First-principles data

Task: estimate the DFT (r2SCAN) result for an O atom (bonded to 2 In and 1 Ga; 2.80 Å from the defect) at interstitial H (charge -1; as a hydroxyl; nearest metals Ga at 2.4 Å, In at 2.4 Å, Ga at 2.4 Å, In at 2.7 Å and Ga at 2.7 Å) in amorphous indium-gallium oxide (2:1 In:Ga) (remark: such values missed their lab check; a learned potential made the glass; the structure isn't a minimum in HSE06; metals trap two of the electrons, and in HSE06 such forms are almost never as stable as charge +1).
Answer: ¹⁷O C_Q 3.68 MHz and EFG asymmetry parameter η 0.48

Task: estimate the r²SCAN+rVV10 result for the reaction Ru(tmm)(CO)3 → Ru(tmm)(CO)2* + CO* (Ru(tmm)(CO)3 = tricarbonyl(trimethylenemethane)ruthenium) on bare ruthenium(0001) (1.01 nm² surface unit cell) (remark: not checked against measurements).
Answer: E(adsorbed products) − E(separated reactants), with the surface annealed -4.26 eV

Task: estimate the r²SCAN+rVV10 result for the reaction Ru(acac)2(CO)2 → Ru(acac)2(CO)* + CO (Ru(acac)2(CO)2 = bis(acetylacetonato)dicarbonylruthenium) on methylated amorphous SiO<sub>2</sub> with 2.8 Si-CH<sub>3</sub>/nm² and 1.4 OH/nm² (model of SiOCH) (1.45 nm² surface unit cell) (remark: this method missed its lab check on barriers; one patch of a glass that a learned potential made; the slab may have a lower form).
Answer: activation barrier from the adsorbed state 1.88 eV and transition-state energy relative to the separated reactants 0.80 eV

Q: What does PBEsol + Boltzmann transport with a constant mean free path give for Al<sub>2</sub>Ti<sub>5</sub>C<sub>3</sub> MAX phase (structure optimized with r2SCAN) (remark: the same calculation in r2SCAN missed its lab check; so anisotropic that a polycrystal's value can lie far from the mean)?
A: The apparent carrier conc. n<sub>Hall</sub> at 295 K (from magnitude of avg. R<sub>H</sub>) is 6.49 ×10²² cm⁻³ and the carrier Hall mobility normalised to a mean free path of 1 nm at 295 K is 0.507 cm2/V·s.